Crystal, Space group, Case, Theory, Remark, Result
La5GaSe8, I-4, holes, r²SCAN+SOC, -, thermopower S with 1e+18 carriers/cm³ at 600 K 636 μV K⁻¹; thermopower S with 1e+19 carriers/cm³ at 600 K 438 μV K⁻¹; thermopower S with 1e+20 carriers/cm³ at 600 K 243 μV K⁻¹; thermopower S with 1e+21 carriers/cm³ at 600 K 69 μV K⁻¹
YIn3S6, P21/m, holes, HSE06+SOC, -, thermopower S with 1e+18 carriers/cm³ at 600 K 671 μV K⁻¹; thermopower S with 1e+19 carriers/cm³ at 600 K 473 μV K⁻¹; thermopower S with 1e+20 carriers/cm³ at 600 K 276 μV K⁻¹; thermopower S with 1e+21 carriers/cm³ at 600 K 82 μV K⁻¹
ordered AgTe0.5S0.5, Cmc21, electrons, r²SCAN+SOC, "The undoped crystal's own electrons and holes change the coefficient by 10 μV/K or more up to 10²⁰ per cm³ at 300 K, up to 10²¹ at 600 K and up to 10²¹ at 900 K, and the second set's often at heavier doping and lower temperature too. Those values hang on the overlap, and on giving electrons and holes the same relaxation time. r2SCAN can close a real gap. HSE06 gives these bands no gap", thermopower S with 1e+18 carriers/cm³ at 600 K -30 μV K⁻¹; thermopower S with 1e+19 carriers/cm³ at 600 K -30 μV K⁻¹; thermopower S with 1e+20 carriers/cm³ at 600 K -31 μV K⁻¹; thermopower S with 1e+21 carriers/cm³ at 600 K -32 μV K⁻¹
ordered GeTe0.8Se0.2, C2/m, holes, HSE06+SOC, -, thermopower S with 1e+18 carriers/cm³ at 600 K 288 μV K⁻¹; thermopower S with 1e+19 carriers/cm³ at 600 K 245 μV K⁻¹; thermopower S with 1e+20 carriers/cm³ at 600 K 147 μV K⁻¹; thermopower S with 1e+21 carriers/cm³ at 600 K 65 μV K⁻¹
MgGe2Se3, Immm, electrons, HSE06+SOC, -, thermopower S with 1e+18 carriers/cm³ at 600 K -591 μV K⁻¹; thermopower S with 1e+19 carriers/cm³ at 600 K -397 μV K⁻¹; thermopower S with 1e+20 carriers/cm³ at 600 K -223 μV K⁻¹; thermopower S with 1e+21 carriers/cm³ at 600 K -89 μV K⁻¹
Ca6SnO8, Fm-3m, holes, r²SCAN+SOC, -, thermopower S with 1e+18 carriers/cm³ at 600 K 855 μV K⁻¹; thermopower S with 1e+19 carriers/cm³ at 600 K 656 μV K⁻¹; thermopower S with 1e+20 carriers/cm³ at 600 K 459 μV K⁻¹; thermopower S with 1e+21 carriers/cm³ at 600 K 265 μV K⁻¹
CuC3N3H4Br, P-1, holes, HSE06+SOC, "The holes are so heavy that they may hop rather than move in bands, which the calculation assumes", thermopower S with 1e+18 carriers/cm³ at 600 K 770 μV K⁻¹; thermopower S with 1e+19 carriers/cm³ at 600 K 571 μV K⁻¹; thermopower S with 1e+20 carriers/cm³ at 600 K 372 μV K⁻¹; thermopower S with 1e+21 carriers/cm³ at 600 K 170 μV K⁻¹
ScInF4, C2/c, holes, r²SCAN+SOC, -, thermopower S with 1e+18 carriers/cm³ at 600 K 644 μV K⁻¹; thermopower S with 1e+19 carriers/cm³ at 600 K 447 μV K⁻¹; thermopower S with 1e+20 carriers/cm³ at 600 K 254 μV K⁻¹; thermopower S with 1e+21 carriers/cm³ at 600 K 88 μV K⁻¹
MgAl2Te2Se2, C2, electrons, HSE06+SOC, -, thermopower S with 1e+18 carriers/cm³ at 600 K -444 μV K⁻¹; thermopower S with 1e+19 carriers/cm³ at 600 K -252 μV K⁻¹; thermopower S with 1e+20 carriers/cm³ at 600 K -105 μV K⁻¹
Cs2GeSe4, C2/m, electrons, r²SCAN+SOC, -, thermopower S with 1e+18 carriers/cm³ at 600 K -656 μV K⁻¹; thermopower S with 1e+19 carriers/cm³ at 600 K -458 μV K⁻¹; thermopower S with 1e+20 carriers/cm³ at 600 K -260 μV K⁻¹; thermopower S with 1e+21 carriers/cm³ at 600 K -68 μV K⁻¹
half-Heusler YPdBi, -, electrons, r²SCAN+SOC, "The undoped crystal's own electrons and holes change the coefficient by 10 μV/K or more up to 10¹⁹ per cm³ at 300 K, up to 10²⁰ at 600 K and up to 10²⁰ at 900 K, and the second set's often at heavier doping and lower temperature too. Those values, of which some even have their sign reversed, hang on the gap, and on giving electrons and holes the same relaxation time. HSE06 gives these bands a gap of 0.12 eV", thermopower S with 1e+18 carriers/cm³ at 600 K -12 μV K⁻¹; thermopower S with 1e+19 carriers/cm³ at 600 K -40 μV K⁻¹; thermopower S with 1e+20 carriers/cm³ at 600 K -193 μV K⁻¹; thermopower S with 1e+21 carriers/cm³ at 600 K -101 μV K⁻¹
CaSn2O4, Imma, electrons, r²SCAN+SOC, -, thermopower S with 1e+18 carriers/cm³ at 600 K -592 μV K⁻¹; thermopower S with 1e+19 carriers/cm³ at 600 K -397 μV K⁻¹; thermopower S with 1e+20 carriers/cm³ at 600 K -226 μV K⁻¹; thermopower S with 1e+21 carriers/cm³ at 600 K -86 μV K⁻¹